First-principles data

Ir2 P1 Sn1 [#14]
functional: r2SCAN
elastic constant (C46): 7.3 GPa

Ba3 Ge6 N2 O12 [#147]
functional: r2SCAN
elastic constant (C11): 133 GPa
elastic constant (C12): 55.4 GPa
elastic constant (C13): 35.4 GPa
elastic constant (C33): 94.7 GPa
elastic constant (C44): 29.4 GPa
elastic constant (C14): 12.2 GPa

F6 Ge1 Rh1 [#2]
functional: r2SCAN
elastic constant (C11): 83.0 GPa
elastic constant (C12): 5.0 GPa
elastic constant (C13): 35.9 GPa
elastic constant (C22): 59.8 GPa
elastic constant (C23): 30.1 GPa
elastic constant (C33): 88.4 GPa

α-BaCr2O7
functional: r2SCAN
elastic constant (C11): 51.5 GPa
elastic constant (C12): 24.0 GPa
elastic constant (C13): 22.7 GPa
elastic constant (C22): 53.2 GPa
elastic constant (C23): 18.7 GPa
elastic constant (C33): 34.6 GPa

Pb3 Th1 [#221]
functional: r2SCAN
elastic constant (C11): 72.2 GPa
elastic constant (C12): 59.8 GPa
elastic constant (C44): 25.6 GPa

K2 S1 Sb2 Se3 [#1]
functional: r2SCAN+rVV10
elastic constant (C11): 36.5 GPa
elastic constant (C12): 6.3 GPa
elastic constant (C13): 9.6 GPa
elastic constant (C22): 35.7 GPa
elastic constant (C23): 9.5 GPa
elastic constant (C33): 62.4 GPa

Mg1 Pd1 Zn6 [#12]
functional: r2SCAN
remark: elastically unstable
elastic constant (C44): 0.9 GPa
elastic constant (C55): 23.5 GPa
elastic constant (C66): 51.8 GPa
elastic constant (C15): 25.1 GPa
elastic constant (C25): 1.5 GPa
elastic constant (C35): -5.1 GPa

C5 Cl5 N1 [#7]
functional: r2SCAN+rVV10
elastic constant (C46): -1.5 GPa

C13H15BrO3 [#4]
functional: r2SCAN+rVV10
elastic constant (C46): 1.7 GPa

La2 Mn1 O6 Rh1 [#12]
functional: r2SCAN+U
elastic constant (C11): 251 GPa
elastic constant (C12): 104 GPa
elastic constant (C13): 137 GPa
elastic constant (C22): 281 GPa
elastic constant (C23): 152 GPa
elastic constant (C33): 267 GPa

Ba2TaO3N [Immm]
functional: r2SCAN
elastic constant (C11): 258 GPa
elastic constant (C12): 72.1 GPa
elastic constant (C13): 69.5 GPa
elastic constant (C22): 280 GPa
elastic constant (C23): 58.8 GPa
elastic constant (C33): 188 GPa

In1 Ir1 Zr2 [#123]
functional: r2SCAN
elastic constant (C11): 237 GPa
elastic constant (C12): 87.9 GPa
elastic constant (C13): 78.0 GPa
elastic constant (C33): 205 GPa
elastic constant (C44): 69.4 GPa
elastic constant (C66): 55.3 GPa

LaIn3Se6 [P21/m]
functional: r2SCAN+rVV10
elastic constant (C44): 16.6 GPa
elastic constant (C55): 22.0 GPa
elastic constant (C66): 30.2 GPa
elastic constant (C15): 4.1 GPa
elastic constant (C25): 0.7 GPa
elastic constant (C35): -1.2 GPa

Mn3Co4Ge [I4/mmm]
functional: r2SCAN
elastic constant (C11): 381 GPa
elastic constant (C12): 84.3 GPa
elastic constant (C13): 156 GPa
elastic constant (C33): 303 GPa
elastic constant (C44): 157 GPa
elastic constant (C66): 78.2 GPa

Ba3 P4 Zn2 [#12]
functional: r2SCAN+rVV10
elastic constant (C11): 111 GPa
elastic constant (C12): 30.6 GPa
elastic constant (C13): 22.2 GPa
elastic constant (C22): 86.7 GPa
elastic constant (C23): 38.1 GPa
elastic constant (C33): 90.2 GPa

In4 Mg2 Sr3 [#12]
functional: r2SCAN
elastic constant (C11): 49.5 GPa
elastic constant (C12): 25.3 GPa
elastic constant (C13): 17.6 GPa
elastic constant (C22): 80.8 GPa
elastic constant (C23): 18.3 GPa
elastic constant (C33): 61.8 GPa

Bi1 Hg1 K1 Sr1 [#216]
functional: r2SCAN+rVV10
elastic constant (C11): 50.7 GPa
elastic constant (C12): 15.4 GPa
elastic constant (C44): 19.7 GPa

Au4 In1 Sr2 Zn3 [#115]
functional: r2SCAN
elastic constant (C11): 93.6 GPa
elastic constant (C12): 50.2 GPa
elastic constant (C13): 69.7 GPa
elastic constant (C33): 86.2 GPa
elastic constant (C44): 20.6 GPa
elastic constant (C66): 10.8 GPa

La6 O12 Te1 [#148]
functional: r2SCAN
elastic constant (C15): -3.7 GPa

Ca1 Mn3 O6 [#14]
functional: r2SCAN+U
elastic constant (C11): 361 GPa
elastic constant (C12): 79.6 GPa
elastic constant (C13): 78.3 GPa
elastic constant (C22): 179 GPa
elastic constant (C23): 77.7 GPa
elastic constant (C33): 243 GPa

Ge1 Ir2 Si1 [#14]
functional: r2SCAN
elastic constant (C44): 90.3 GPa
elastic constant (C55): 81.6 GPa
elastic constant (C66): 98.1 GPa
elastic constant (C15): 13.3 GPa
elastic constant (C25): 5.3 GPa
elastic constant (C35): 12.6 GPa

Co1 Cu1 Sc6 [#139]
functional: r2SCAN
elastic constant (C11): 110 GPa
elastic constant (C12): 50.0 GPa
elastic constant (C13): 48.4 GPa
elastic constant (C33): 99.2 GPa
elastic constant (C44): 44.5 GPa
elastic constant (C66): 50.0 GPa

Cd2ZrF8·6H2O [#15]
functional: r2SCAN+rVV10
elastic constant (C46): -0.8 GPa

Au1 Pt2 Y1 [#139]
functional: r2SCAN
elastic constant (C11): 212 GPa
elastic constant (C12): 123 GPa
elastic constant (C13): 133 GPa
elastic constant (C33): 229 GPa
elastic constant (C44): 76.2 GPa
elastic constant (C66): 83.6 GPa